glassy InGaZnO₄, O atom (bonded to 2 Ga and 1 Zn; 2.60 Å from the defect) at an O vacancy (charge +2; the missing O was bonded to 3 In and 1 Ga; nearest metals In at 2.1 Å, Ga at 2.3 Å, In at 2.5 Å, In at 3.0 Å and Ga at 3.3 Å) by DFT-r2SCAN (remark: such values missed their lab check; a learned potential made the glass; includes a lasting rearrangement of the glass; the sign means little, as η is near 1) => ¹⁷O NMR quadrupolar coupling parameter C_Q 4.36 MHz, η (EFG) 0.91
Rh on W's site in amorphous Ru46W28N26, mean over sites by PBEsol on r2SCAN geometries (remark: not checked against measurements; a learned potential made the glass; some hops differ from the host atom's; only 2 sites gave a value; sites were chosen for an easy hop of the host's atom) => binding energy with an adjacent tungsten vacancy, positive when binding is favorable 0.01 eV, ΔQ relative to W self-diffusion (ΔE_m − E_b, vacancy mechanism, E_b > 0 for attraction) -0.32 eV